Calculated properties

* GaTi₄Ge (space group P6̄m2), constrained to the Ti₄GaSn lattice: PET-MAD-S 1.6 (machine-learned potential) lowest Γ-point phonon frequency excluding acoustic modes (imaginary reported as negative) 101.2 cm⁻¹
* aluminum orthovanadate (AlVO₄) (space group C2/m): GGA-PBEsol lowest Γ-point phonon frequency excluding acoustic modes (imaginary reported as negative) 128.9 cm⁻¹, average electronic part of the relative permittivity 5.148, average lattice thermal conductivity at 300 K 13.19 W/(m K), average κL at 300 K (isotopically pure) 13.20 W/(m K), polarization-averaged long-wavelength refractive index 2.269
* Cu2CdGeSSe3 (space group Cm): PET-MAD-S 1.6 (machine-learned potential) lowest Γ-point phonon frequency excluding acoustic modes (imaginary reported as negative) 48.36 cm⁻¹
* ZnCuSr₂O₄ (space group P4/mmm), constrained to the Ba₂CuZnO₄ lattice: SevenNet-l3i5 (machine-learned potential) lowest Γ-point phonon frequency excluding acoustic modes (imaginary reported as negative) -70.33 cm⁻¹
* CoMnTiHf (space group P4mm): PET-OMat-S (machine-learned potential) lowest Γ-point phonon frequency excluding acoustic modes (imaginary reported as negative) 106.8 cm⁻¹
* SrCs₂I₃Cl (space group Immm), constrained to the Cs₂CaI₃Cl lattice: r²SCAN lowest Γ-point phonon frequency excluding acoustic modes (imaginary reported as negative) -35.11 cm⁻¹, average electronic part of the relative permittivity 2.893, polarization-averaged long-wavelength refractive index 1.701
* Mn2FeC6As6 (space group P-31m): GGA-PBEsol lowest Γ-point phonon frequency excluding acoustic modes (imaginary reported as negative) 18.60 cm⁻¹
* Ni₂LaSi (space group R3̄m): HISS lowest Γ-point phonon frequency excluding acoustic modes (imaginary reported as negative) 85.91 cm⁻¹
* Ga5P4As (space group R3m), on the lattice of Ga5P4Sb: SevenNet-0 (machine-learned potential) lowest Γ-point phonon frequency excluding acoustic modes (imaginary reported as negative) 47.43 cm⁻¹
* ZrTiPt2Si2 (space group P-4m2), -2.4% biaxial strain in the (100) plane: r2SCAN+D3(BJ) lowest Γ-point phonon frequency excluding acoustic modes (imaginary reported as negative) 105.4 cm⁻¹
* Sr3N2 (space group P-3m1): GGA-PBEsol lowest Γ-point phonon frequency excluding acoustic modes (imaginary reported as negative) 61.00 cm⁻¹
* NiAg5 (space group Cmmm), +1.5% biaxial strain in the (001) plane, other dimensions held: MACE-MPA-0 (machine-learned potential) lowest Γ-point phonon frequency excluding acoustic modes (imaginary reported as negative) 78.57 cm⁻¹
* Ga₃InAsSb₃ (space group R3m): HSE lowest Γ-point phonon frequency excluding acoustic modes (imaginary reported as negative) 34.56 cm⁻¹
* LiK₃Cs₂F₆ (space group C2): GGA-PBEsol lowest Γ-point phonon frequency excluding acoustic modes (imaginary reported as negative) -117.7 cm⁻¹, average electronic part of the relative permittivity 2.182, polarization-averaged long-wavelength refractive index 1.477
* Zn₂CdSeTe₂ (space group P2): DFT-LDA lowest Γ-point phonon frequency excluding acoustic modes (imaginary reported as negative) 18.82 cm⁻¹
* GaCo₄Y (space group F4̄3m), -1% uniaxial deformation along [001]: HSE lowest Γ-point phonon frequency excluding acoustic modes (imaginary reported as negative) 107.0 cm⁻¹
* MgNb2O5 (space group Cmcm), on the lattice of MgTi2O5: r²SCAN lowest Γ-point phonon frequency excluding acoustic modes (imaginary reported as negative) -341.6 cm⁻¹
* CuBa₂S₃ (space group Immm): GGA-PBEsol lowest Γ-point phonon frequency excluding acoustic modes (imaginary reported as negative) 61.51 cm⁻¹
* Cd₄SSe₃ (space group R3m): GGA-PBEsol lowest Γ-point phonon frequency excluding acoustic modes (imaginary reported as negative) 27.59 cm⁻¹
* IrTiCa (space group P4/nmm): GGA-PBEsol lowest Γ-point phonon frequency excluding acoustic modes (imaginary reported as negative) 91.30 cm⁻¹, phonon-limited basal-plane resistivity at 300 K 55.86 μΩ cm, 300 K lattice-scattering resistivity along c 178.7 μΩ cm, total EPC strength λ 0.494, electronic mean free path at T = 300 K 2.353 nm
* MoSiC₂ (space group P6₃mc): SevenNet-l3i5 (machine-learned potential) lowest Γ-point phonon frequency excluding acoustic modes (imaginary reported as negative) 52.87 cm⁻¹
* SrAl2O4 (space group C2), -0.75% biaxial strain in the (010) plane: r²SCAN lowest Γ-point phonon frequency excluding acoustic modes (imaginary reported as negative) 68.75 cm⁻¹, average electronic part of the relative permittivity 2.759, polarization-averaged long-wavelength refractive index 1.661 [measured: unstrained SrAl2O4 (P21): refractive index 1.649 (at 589 nm, least principal value)]
* V₃C₄ (space group Immm): r²SCAN lowest Γ-point phonon frequency excluding acoustic modes (imaginary reported as negative) -186.4 cm⁻¹
* ScGaO3 (space group R-3c): HSE lowest Γ-point phonon frequency excluding acoustic modes (imaginary reported as negative) -247.7 cm⁻¹